Q: What does optB88-vdW//rev-vdW-DF2 give for CHCCHC* dissociation to CCHCC* + H* at the (0001) surface of cobalt (remark: not checked against measurements)?
A: The reaction energy with each species adsorbed separately is 0.38 eV.

Q: What does RPBE//rev-vdW-DF2 give for the loss of one H atom from adsorbed NH3 to the Al/Sc-terminated Al3Sc(111) surface, leaving NH2* and H* (remark: not checked against measurements)?
A: The reaction energy with each species adsorbed separately is -0.22 eV.

Task: estimate the RPBE//r²SCAN+rVV10 result for the etch step O2(g) → O (on 1 Ir) + O (on 3 Ir) (O2 breaking its O-O bond) on bare Ir(111) (1.02 nm² cell) (remark: not checked against measurements; its electronic state is in doubt).
Answer: reaction energy referenced to the separated reactants -1.76 eV

Task: estimate the PBE0-D3(BJ) on r²SCAN+rVV10 geometries result for the reaction Si-O + NH3 → Si-NH2 + H-O of one molecule with one Si-O bond in OSG (SiCOH) with one methyl group per Si atom (modeled as Si22C22O33H66) (averaged over 3 representative bonds) (remark: the same calculation in r2SCAN+rVV10 missed its lab check on reaction energies; the glass is a bond-switching model).
Answer: reaction energy relative to the gas-phase molecule and the pristine glass (negative = exothermic) 0.51 eV

Task: estimate the optB88-vdW//rev-vdW-DF2 result for the reaction N(CH3)2* + HCOOH* → HN(CH3)2* + HCOO* on W(110) (remark: not checked against measurements).
Answer: reaction energy with each species adsorbed separately -0.39 eV

Q: What does RPBE//rev-vdW-DF2 give for NH3* decomposition to NH2* and H* on the (111) face of rhodium carrying 1.9 acetylacetonate groups per square nanometer (1.57 nm² cell, acac: acetylacetonate) (remark: not checked against measurements)?
A: The reaction energy with each species adsorbed separately is 0.39 eV.

Task: estimate the rev-vdW-DF2 on r²SCAN+rVV10 geometries result for the reaction Si-C + HF → Si-F + H-C of one molecule with one Si-C bond in non-crystalline SiCN hydrogenated to 39 at.% H (cell formula Si36N22C28H54) (one typical bond, r(Si–C) = 1.91 Å, CN(attacked Si) = 1 N + 3 C, CN(leaving C) = 4 Si, θ at C = 99°, 102°, 108° relative to the bond) (remark: the same calculation in r2SCAN+rVV10 missed its lab check on reaction energies; the glass is a bond-switching model).
Answer: reaction energy relative to the gas-phase molecule and the pristine glass (negative = exothermic) -0.37 eV

Task: estimate the optB88-vdW//rev-vdW-DF2 result for the reaction Ru(PhEt)(chd)* + O* → Ru(cyclo[C(CHCH3)CHCHCHCHCH])(chd)* + OH* on Ru(0001) (PhEt: ethylbenzene, chd: 1,3-cyclohexadiene) (remark: this method puts whole depositions too far uphill).
Answer: reaction energy with each species adsorbed separately -1.79 eV

Task: estimate the rev-vdW-DF2//r²SCAN+rVV10 result for the reaction O-H* + Hf(OiPr)4 → O-Hf(OiPr)3* + iPrOH (Hf(OiPr)4 = tetraisopropoxohafnium) on wurtzite CoO(0001) with 5.7 bridging OH per nm² (a model of native cobalt oxide) (in-plane cell area 1.40 nm²) (remark: not checked against measurements; this method nearly closes the oxide's gap).
Answer: ΔE, separated reactants → adsorbed products -2.13 eV, ΔE_rxn (separated reactants → separated products) -1.60 eV and energy required to desorb the gaseous product 0.53 eV

Q: What does HSE06-D3(BJ)//r²SCAN+rVV10 give for the reaction C2F3O2* + H2O → CF3COOH + OH* at a full inhibitor layer of CF3COOH (bound by CF3COOH + NH2* → C2O2F3* + NH3; 3.4 per nm²) on amorphous Si3N4 with 4.3 NH2 and 4.3 NH per nm² (1.16 nm² cell) (remark: r2SCAN+rVV10 missed its lab check on layers' densities and losses; its edge-sharing tetrahedra may be unusually reactive; one patch of a glass that a learned potential made; the slab has a lower form)?
A: The ΔE, separated reactants → adsorbed products is -0.79 eV, the ΔE_rxn (separated reactants → separated products) is -0.04 eV and the energy required to desorb the gaseous product is 0.75 eV.

Q: What does RPBE//rev-vdW-DF2 give for the reaction SiH3SiH2* → SiH3* + SiH2* on Mo/Si-terminated tetragonal MoSi2(110) (remark: not checked against measurements; an adsorbate has partly split)?
A: The reaction energy with each species adsorbed separately is 0.02 eV.

Q: What does HSE06-D3(BJ)//r²SCAN+rVV10 give for the reaction O-H* + Hf(NMe2)4 → O-Hf(NMe2)3* + HNMe2 (Hf(NMe2)4 = tetrakis(dimethylamido)hafnium) at a full inhibitor layer of bis(dimethylamino)dimethylsilane (bound by SiMe2(NMe2)2 + H* → SiC4H12N* + C2H7N; 1.4 per nm²), less one molecule per cell, on Cu2O(100) with 5.6 bridging OH per nm² (a model of copper's native oxide) (1.43 nm² cell) (remark: not checked against measurements)?
A: The ΔE, separated reactants → adsorbed products is -2.34 eV.